CoFeGe2O6 [C2/c] | r2SCAN+U | Bader volume averaged over Co sites: 9.4 Å³ | Bader volume averaged over Fe sites: 9.2 Å³ | Bader volume averaged over Ge sites: 7.9 Å³ | Bader volume averaged over O sites: 13.0 Å³
SrSn3Se4 [Pm] | r2SCAN+rVV10 | Bader volume averaged over Sr sites: 19.3 Å³ | Bader volume averaged over Sn sites: 24.7 Å³ | Bader volume averaged over Se sites: 32.1 Å³
LiHo4Ge4 [Pnma] | r2SCAN meta-GGA | Bader volume averaged over Li sites: 3.8 Å³ | Bader volume averaged over Ho sites: 17.9 Å³ | Bader volume averaged over Ge sites: 30.6 Å³
Ba2BiSbO6 [Pn-3] | r2SCAN meta-GGA | Bader volume averaged over Ba sites: 23.5 Å³ | Bader volume averaged over Bi sites: 16.0 Å³ | Bader volume averaged over Sb sites: 8.9 Å³ | Bader volume averaged over O sites: 14.3 Å³
Li4Mn3Ti3Sn2O16 [Cm] | r2SCAN+U | Bader volume averaged over Li sites: 3.1 Å³ | Bader volume averaged over Mn sites: 8.6 Å³ | Bader volume averaged over Ti sites: 6.8 Å³ | Bader volume averaged over Sn sites: 10.3 Å³ | Bader volume averaged over O sites: 13.9 Å³
Ce5NdN6 [C2/m] | r2SCAN meta-GGA | Bader volume averaged over Ce sites: 18.1 Å³ | Bader volume averaged over Nd sites: 18.0 Å³ | Bader volume averaged over N sites: 14.9 Å³
Na2Mn(NH2)4 [P21/c] | r2SCAN meta-GGA | Bader volume averaged over Na sites: 8.9 Å³ | Bader volume averaged over Mn sites: 13.7 Å³ | Bader volume averaged over N sites: 18.4 Å³ | Bader volume averaged over H sites: 4.3 Å³
ZrCoIrAl [F-43m] | r2SCAN meta-GGA | Bader volume averaged over Zr sites: 12.1 Å³ | Bader volume averaged over Co sites: 14.8 Å³ | Bader volume averaged over Ir sites: 26.5 Å³ | Bader volume averaged over Al sites: 7.1 Å³